Calculated properties

At the LDA level, tetragonal lead tetrafluorostannate shows a total energy with respect to the C2221 (form 1) phase of -44.13 meV/atom.